Computed values

formula & case & functional & remark & ²⁹Si a_iso [MHz] & A_dip(²⁹Si) (A∥ = A_iso + 2A_dip) [MHz] \\
\hline
silicon & substitutional Mo atom, charge -1, spin 1/2, about D2d symmetry, nucleus: Si with 4 Si at 2.35 to 2.36 Å, 5.94 Å from the atom with the most spin, mean of 4 alike & DD-PBE0 on HSE06 geometries & the isotropic part lacks core polarization & -1.66 & -0.41 \\
4H-silicon carbide & H–As complex (H_i–As_Si), 4H polytype, charge +1, spin 1/2, on the quasi-cubic site of Si, about Cs symmetry, nucleus: Si with 4 C at 1.87 Å and 1 H at 1.94 Å, 3.26 Å from the atom with the most spin & DD-PBE0 on HSE06 geometries & this charge is never the stable one; the isotropic part lacks core polarization & -43.3 & -2.80 \\